With DFT (PBEsol), we obtain for Zn$_2$HgMgSe$_3$S [#8] a longitudinal speed of sound in a polycrystal of 3.947 km/s, a transverse speed of sound in a polycrystal of 1.923 km/s and an elastic Debye temperature of 223.1 K.
Calculations on Al$_4$PtNi$_7$ [#6] with DFT (PBEsol) yield a longitudinal speed of sound in a polycrystal of 5.794 km/s, a transverse speed of sound in a polycrystal of 2.817 km/s and an elastic Debye temperature of 415.6 K.
With PET-OMat-S (machine-learned potential), we obtain for MgZrPdCu [F-43m] a longitudinal speed of sound in a polycrystal of 4.677 km/s, a transverse speed of sound in a polycrystal of 2.167 km/s and an elastic Debye temperature of 282.4 K.
Calculations on YScIrZn [F-43m] with PET-OMAD-S (machine-learned potential) yield a longitudinal speed of sound in a polycrystal of 4.246 km/s, a transverse speed of sound in a polycrystal of 1.998 km/s and an elastic Debye temperature of 252.7 K.
With DFT (PBEsol), we obtain for NiPt2AgCu4 [Pmm2] a longitudinal speed of sound in a polycrystal of 4.548 km/s, a transverse speed of sound in a polycrystal of 2.119 km/s and an elastic Debye temperature of 302.8 K.
Calculations on Zn$_4$La$_4$SiGe$_3$ [#44] with DFT (PBEsol) yield a longitudinal speed of sound in a polycrystal of 4.898 km/s, a transverse speed of sound in a polycrystal of 2.974 km/s and an elastic Debye temperature of 348.2 K.
Calculations on actinium [#225] with MACE-MPA-0 (machine-learned potential) yield a longitudinal speed of sound in a polycrystal of 2.667 km/s, a transverse speed of sound in a polycrystal of 1.555 km/s and an elastic Debye temperature of 144.2 K.
Calculations on Ga$_6$FeY$_2$ [#225] with PET-OMat-S (machine-learned potential) yield a longitudinal speed of sound in a polycrystal of 4.272 km/s, a transverse speed of sound in a polycrystal of 2.152 km/s and an elastic Debye temperature of 271.7 K.